With r²SCAN, we obtain for antimony-doped SiGe (F-43m) with a dopant concentration of 7.3×10²⁰ atoms/cm³ (3.12% of the germanium replaced) (ordered alloy supercell, periodic charge-neutral doping, pristine r2SCAN lattice constants, SOC not included) (remark: not checked against measurements) a number of free electrons donated by each dopant atom of 1.

With LAK on r²SCAN geometries, we obtain for Te-substituted InAs (F-43m, As-site dopant fraction 6.25%, dopant concentration 1.1×10²¹ cm⁻³) (periodically arranged neutral impurities, cell dimensions from r2SCAN+rVV10 for the undoped crystal, no spin-orbit interaction) (remark: not checked against measurements) a number of free electrons donated by each dopant atom of 1.

Calculations on phosphorus-doped SiGe (F-43m) with a dopant concentration of 7.3×10²⁰ atoms/cm³ (3.12% of the germanium replaced) (ordered alloy supercell, periodic charge-neutral doping, pristine r2SCAN lattice constants, SOC not included) with r²SCAN (remark: not checked against measurements) yield a number of free electrons donated by each dopant atom of 1.

Calculations on heavily Te-doped GaN (P6₃mc) at a doping level of 9.2×10²⁰ cm⁻³ (2.08% of N replaced) (neutral dopants arranged periodically, fixed undoped r2SCAN cell, without spin-orbit interaction) with HSE06 on r²SCAN geometries (remark: not checked against measurements) yield a number of free electrons donated by each dopant atom of 1 and a theoretical bandgap of the undoped material of 3.197 eV.

Calculations on 1.5×10²¹ cm⁻³ Bi-doped Si<sub>3</sub>Ge (P-4m2 host, Ge-site dopant fraction 12.5%) (ordered alloy supercell, periodic charge-neutral doping, pristine r2SCAN lattice constants, SOC not included) with LAK on r²SCAN geometries (remark: not checked against measurements) yield a number of free electrons donated by each dopant atom of 1.

Calculations on SnO<sub>2</sub> (tetragonal, P42/mnm) with 4.17% As occupancy of the Sn site (1.1×10²¹ cm⁻³) (neutral dopants arranged periodically, fixed undoped r2SCAN cell, without spin-orbit interaction) with LAK on r²SCAN geometries (remark: not checked against measurements) yield a number of free electrons donated by each dopant atom of 1.

With LAK on r²SCAN geometries, we obtain for Sb-substituted 3C-SiC (F-43m) at a doping level of 1.8×10²¹ atoms/cm³ (3.7% of Si lattice positions) (neutral dopants arranged periodically, fixed undoped r2SCAN cell, without spin-orbit interaction) (remark: not checked against measurements) a number of free electrons donated by each dopant atom of 1.

Calculations on GaAs (F-43m) with Te on 3.7% of the As sites (8.1×10²⁰ cm⁻³) (periodic array of neutral dopants, at the undoped r2SCAN lattice, no spin-orbit coupling) with LAK on r²SCAN geometries (remark: not checked against measurements) yield a number of free electrons donated by each dopant atom of 1.

With LAK on r²SCAN geometries, we obtain for β-Ga<sub>2</sub>O<sub>3</sub>:Ta (C2/m, [Ta] = 6.3×10²⁰ cm⁻³, on 1.67% of Ga sites) (neutral dopant in a periodic supercell, site coordinated by 6 O, undoped r2SCAN lattice parameters, without SOC) (remark: not checked against measurements; one dopant per cell can't show mixed charge states) a number of free electrons donated by each dopant atom of 1.

With TASK on r²SCAN geometries, we obtain for Sb-substituted 3C-SiC (F-43m, 1.56% of the C sublattice, dopant concentration 7.6×10²⁰ cm⁻³) (neutral dopants arranged periodically, fixed undoped r2SCAN cell, without spin-orbit interaction) (remark: not checked against measurements) a number of free electrons donated by each dopant atom of 1.

Calculations on rhombohedral InGaZnO<sub>4</sub> (R3m) with Si substituting for 11.1% of the Zn (1.4×10²¹ dopants per cm³) (Ga/Zn layer-ordered crystal, periodic neutral dopants, pristine r2SCAN cell, no SOC) with LAK on r²SCAN geometries (remark: not checked against measurements) yield a number of free electrons donated by each dopant atom of 2.

With LAK on r²SCAN geometries, we obtain for 3C-SiC (F-43m) with Bi on 6.25% of the C sites (3.0×10²¹ cm⁻³) (periodic array of neutral dopants, at the undoped r2SCAN lattice, no spin-orbit coupling) (remark: not checked against measurements; one dopant per cell can't show mixed charge states) a number of free electrons donated by each dopant atom of 1.